{"formula": "AlN", "case": "(101̄0) surface, 8.1 Å film", "xc": "HSE06@PBE", "calculated bandgap energy [eV]": 3.83, "experiment": "bulk AlN (2H, P63mc): band gap 6.2 eV (300 K)"}
{"formula": "TaW₂", "case": "slab model of the (001) surface, about 14 Å thick ({110} on the underlying cubic axes), with Nb for the outermost W", "xc": "rev-vdW-DF2", "calculated bandgap energy [eV]": 0.00}
{"formula": "orthorhombic SiGe₂N₄", "sg": "Imma, orthorhombic", "xc": "r2SCAN0", "calculated bandgap energy [eV]": 4.67}
{"formula": "SC16 GaAs", "sg": "Pa-3", "xc": "PW91", "calculated bandgap energy [eV]": 0.00, "experiment": "GaAs (cubic, F-43m): band gap 1.35 eV"}